DFT results

According to AM05, the point defect Ru_Sn in orthorhombic cadmium tin oxide (Cd2SnO4) [Pbam, no. 55] (1 in 4) has a theoretical gap between filled and empty levels of 0.000 eV.
According to PBEsol, the (100) surface plane of monoclinic sodium gallium iodide (Na4GaI5) [C2/m, no. 12] (6.6 Å film) has a surface energy of 0.31 J/m2.
According to PBEsol, the point defect In_Al (next to 9 Al and 3 Ni) in trigonal NiAl intermetallic [P-3m1, no. 164] (1 in 27) (remark: doubtful: the cells may be in different spin or electronic states, so their differences needn't come from the stated change) has a net spin moment of the cell of 6.365 μB.
According to r²SCAN, the (101) surface plane of tetragonal Ti3Pd2 intermetallic [P4/mmm, no. 123] (11.2 Å film) (remark: doubtful) has a density of states within about 0.2 eV of the Fermi level of 0.909 states/eV per atom, a spin polarisation near the Fermi level of 18.50 % and a largest spin moment on one atom of 1.329 μB.
According to PBEsol, cubic barium chromium niobium oxide (Ba2CrNbO6) [Fm-3m, no. 225] (remark: not the ground state) has a theoretical band gap of 0.56 eV.
At the r²SCAN level, the point defect Al_Hg (site 1 of 3) in trigonal magnesium mercury zinc telluride (MgHg3Zn2Te6) [P3m1, no. 156] (1 in 9) shows a theoretical widest gap near the Fermi level of 0.404 eV and a theoretical gap between filled and empty levels of 0.000 eV.
According to PBEsol, the (010) surface plane of orthorhombic Sr3Ga4 intermetallic [Immm, no. 71] (9.4 Å film) has a density of states within about 0.2 eV of the Fermi level of 0.736 states/eV per atom.
According to BEEF-vdW, tetragonal ZrIrPt2 intermetallic [P4/mmm, no. 123] has a density of states within about 0.4 eV of the Fermi level of 0.553 states/eV per atom.
At the r²SCAN level, a neutral Ba vacancy (site 2 of 2) in Ba6Pt2PdAu [R3] (30-atom cell, from the pure elements) shows a formation energy of 2.51 eV.
According to rVV10, the point defect As_S (site 6 of 6) in trigonal hafnium titanium platinum sulfide (HfTiPtS6) [P3m1, no. 156] (1 in 24) has a theoretical gap between filled and empty levels of 0.000 eV.
At the PBEsol level, Hf3Nb6Al5Hg [Amm2] (middle pair) shows a density of states within about 0.4 eV of the Fermi level of 0.726 states/eV per atom and an interaction energy of the pair (negative for attraction) of -0.129 eV.
At the r²SCAN level, the (111) surface plane of cubic YbPb3 intermetallic [Pm-3m, no. 221] (5.6 Å film) shows a work function of 3.51 eV.
According to PET-MAD-S 1.6 (machine-learned potential), tetragonal scandium niobium germanide (ScNbGe) [I4/mmm, no. 139] has a volume of 19.1 Å³/atom.
At the r2SCAN+D3(BJ) level, the point defect B_Se (site 1 of 2) in hexagonal gallium selenide (GaSe) [P-6m2, no. 187] (1 in 16) (remark: doubtful) shows a substitution energy of 4.28 eV.
At the PBEsol+DMFT level, a (100) film of TaSiP (about 8 Å thick (on the ordered crystal's own axes), with Nb for the outermost Ta) shows a largest lasting moment of a d shell in the paramagnet of 0.142 μB, a largest instantaneous moment of a d shell of 1.748 μB and a mass enhancement of the quasiparticles of 1.068.
According to optPBE-vdW, a neutral Al vacancy in Mn3AlB4 [Pmmm] (32-atom cell, from the pure elements) (remark: doubtful: it includes the strain energy of another functional's geometry) has a formation energy of 2.17 eV.
According to r2SCAN+SOC, tetragonal Zn2SrGeSi [I4mm, no. 107] has a density of states within about 0.2 eV of the Fermi level of 0.167 states/eV per atom.
According to r2SCAN+D3(BJ), the point defect P_Se (site 4 of 4) in monoclinic ordered In0.375Ga0.625Te0.5Se0.5 [Pm, no. 6] (1 in 8) has a theoretical widest gap near the Fermi level of 0.515 eV and a theoretical gap between filled and empty levels of 0.000 eV.
At the r2SCAN+SOC level, the point defect Te_Se^0 (next to 2 Mo and 1 Nb) in a sheet of Mo2NbSe4Te2 (27-atom cell) shows a density of states within about 0.4 eV of the Fermi level of 0.481 states/eV per atom.
According to r2SCAN+D3(BJ)-ATM+SOC, the point defect Mg_Sc (site 1 of 3) in tetragonal scandium gallium nitride (Sc6GaN7) [I4/mmm, no. 139] (3.33% Mg) has a theoretical widest gap near the Fermi level of 0.438 eV and a theoretical gap between filled and empty levels of 0.000 eV.
At the HISS level, tetragonal cadmium tin selenide (Cd3SnSe4) [I-42m, no. 121] shows a theoretical smallest direct gap of 2.283 eV and a hole mass (harmonic mean over directions) of 0.727 m_e.
At the PBEsol level, the point defect Cd_In (site 1 of 2) in tetragonal Zr5AgIn4 intermetallic [P4/mmm, no. 123] (1 in 16) shows a substitution energy of 0.38 eV.
At the r²SCAN level, L12 Mn3Sb [Pm-3m] shows a volume of 16.8 Å³/atom.
At the optB88-vdW level, the point defect Hg_Al in tetragonal MoRuAl intermetallic [I4mm, no. 107] (1 in 9) shows a density of states within about 0.4 eV of the Fermi level of 0.555 states/eV per atom.